First-principles data

anatase polymorph of TiO$_2$ doped substitutionally with 1 Ga (for Ti) and interstitially with 1 Li per 8 formula units, relaxed to zero stress, lowest-energy configuration sampled, SG P222
functional: r2SCAN+rVV10
remark: not checked against measurements
⟨Ti–X⟩ bond length: 1.950 Å
ECN of Ti: 6
⟨Ga–X⟩ bond length: 1.968 Å
ECN of Ga: 6
⟨Li–X⟩ bond length: 1.888 Å
ECN of Li: 4

8-formula-unit anatase TiO$_2$ cell containing 1 Pb_Ti and 1 oxygen vacancy (V_O), most stable configuration found, cell and ions fully relaxed, Cm symmetry
functional: r2SCAN+rVV10
remark: not checked against measurements; the anatase cell is partly reconstructed
⟨Ti–X⟩ bond length: 1.905 Å
shortest nearest-neighbour bond length at Ti sites: 1.780 Å
ECN of Ti: 5.2
largest deviation of Ti from its ideal lattice site: 0.63 Å
⟨Pb–X⟩ bond length: 2.445 Å
shortest nearest-neighbour bond length at Pb sites: 2.348 Å

anatase TiO2 with 2 Sn for Ti in 8 formula units, one quasi-random cell, stress-free, space group C2/m
functional: r2SCAN+rVV10
remark: not checked against measurements
⟨Ti–X⟩ bond length: 1.952 Å
shortest nearest-neighbour bond length at Ti sites: 1.892 Å
ECN of Ti: 5.9
largest deviation of Ti from its ideal lattice site: 0.07 Å
⟨Sn–X⟩ bond length: 2.039 Å
shortest nearest-neighbour bond length at Sn sites: 2.018 Å

anatase polymorph of TiO$_2$ doped substitutionally with 2 Y (for Ti) and interstitially with 2 Li per 8 formula units, minimum-energy configuration among those examined, no residual stress, sp. gr. P$\bar{1}$
functional: r2SCAN+rVV10
remark: not checked against measurements; the anatase cell is partly reconstructed
⟨Ti–X⟩ bond length: 1.916 Å
ECN of Ti: 5.2
⟨Y–X⟩ bond length: 2.328 Å
ECN of Y: 6.7
⟨Li–X⟩ bond length: 1.912 Å
ECN of Li: 5

defective TiO$_2$ (structure type α-PbO$_2$) with 1 O missing and 1 Ti substituted by Be in 16 f.u., relaxed to zero stress, lowest-energy configuration sampled, SG P1
functional: r2SCAN+rVV10
remark: not checked against measurements; the α-PbO2-type cell is partly reconstructed; the α-PbO2-type cell's phonons weren't tested
⟨Ti–X⟩ bond length: 1.930 Å
ECN of Ti: 5.3
⟨Be–X⟩ bond length: 1.639 Å
ECN of Be: 3.8

rutile TiO2 with 1 Al for Ti and 1 Ta for Ti in 8 formula units, lowest arrangement found, (001) film at 0% biaxial strain, space group Cm
functional: r2SCAN+rVV10
remark: not checked against measurements
⟨Ti–X⟩ bond length: 1.950 Å
shortest nearest-neighbour bond length at Ti sites: 1.829 Å
ECN of Ti: 5.8
largest deviation of Ti from its ideal lattice site: 0.16 Å
⟨Al–X⟩ bond length: 1.919 Å
shortest nearest-neighbour bond length at Al sites: 1.889 Å

rutile TiO$_2$ with 1 Ti replaced by Ga and 1 by Ta in a supercell of 16 formula units, lowest arrangement found, stress-free, space group Fmmm
functional: r2SCAN+rVV10
remark: not checked against measurements
⟨Ti–X⟩ bond length: 1.954 Å
shortest nearest-neighbour bond length at Ti sites: 1.889 Å
ECN of Ti: 5.9
largest deviation of Ti from its ideal lattice site: 0.08 Å
⟨Ta–X⟩ bond length: 1.976 Å
shortest nearest-neighbour bond length at Ta sites: 1.970 Å

rutile-structured TiO$_2$ with 2 lanthanum substituted for titanium and 1 missing oxygen atom per 8 formula units, (001) film, biaxial strain ε = 0%, minimum-energy configuration among those sampled, P1
functional: r2SCAN+rVV10
remark: not checked against measurements; the rutile cell is partly reconstructed
⟨Ti–X⟩ bond length: 1.895 Å
shortest nearest-neighbour bond length at Ti sites: 1.730 Å
ECN of Ti: 4.8
largest deviation of Ti from its ideal lattice site: 0.75 Å
⟨La–X⟩ bond length: 2.414 Å
shortest nearest-neighbour bond length at La sites: 2.313 Å